With rev-vdW-DF2, we obtain for a sheet of AgCrP2Se6 [C2] (2 layers) (remark: doubtful) a hole effective mass m<sub>h</sub>* harmonically averaged over directions of 1.179 m0.
With PBE, we obtain for the (100) surface of Ta2O5 [Cmmm] (7.7 Å film) a γ<sub>surf</sub> of 0.58 J m⁻².
With PBE, we obtain for a carbon dopant on a nitrogen site (C<sub>N</sub>) in CsLaNF [R3m, no. 160] (1 of 7 replaced) a lattice parameter along the a axis of 3.872 Å, a unit-cell edge length c of 21.56 Å, a mean distance between the dopant and its 3 nearest neighbours of 2.530 Å and a per-atom volume change ΔV/V<sub>0</sub> of 1.107 %.
Calculations on the (110) surface of Mn2CoNi [P4/mmm] (8.1 Å film) with WC yield a magnetic moment per atom of 2.03 μB per atom.